Calculated properties

compound & case & theory & remark & result \\
\hline
gaseous AlMe3(PMe3) & name: trimethyl(trimethylphosphine)aluminium & B2GP-PLYP-D3(BJ)//ωB97X-D3(BJ) & not checked against measurements & VIE 8.74 eV; adiabatic ionization energy 7.64 eV \\
gaseous AlCpCl & name: chloro(cyclopentadienyl)aluminium & B2GP-PLYP-D3(BJ)//ωB97X-D3(BJ) & not checked against measurements & VIE 7.08 eV; adiabatic ionization energy 5.85 eV; vertical electron affinity 0.84 eV; electron affinity (adiabatic, anion rearranged) 1.84 eV; vertical detachment energy of the rearranged negative ion 2.95 eV \\